Experiment gives Al2O3 (phase not stated) an electron affinity of 1.92 eV. At the DFT-PBE level, the (110) θ-aluminum(III) oxide surface in C2/m (film 5.7 angstroms in thickness) shows an electron affinity χ of 3.23 eV.
At the DFT-PBEsol level, ordered In0.75Ga0.25S in Pm shows a mean nearest-neighbour (NN) distance of indium for a coordination number of 4 of 2.591 Å and a mean nearest-neighbour (NN) distance of gallium for a coordination number of 4 of 2.438 Å.
At the DFT-HSE06 level, Si_Al in ordered Al0.5Ga0.5As in I-4m2 (1 out of 8) (remark: doubtful) shows a net spin magnetic moment per cell of 0.000 Bohr magnetons and a maximum atom-resolved spin moment of 0.000 Bohr magnetons.
According to PET-OMat-S (machine-learned potential), LiCuTi4S8 in F-43m has a bulk modulus B0 of 75 GPa.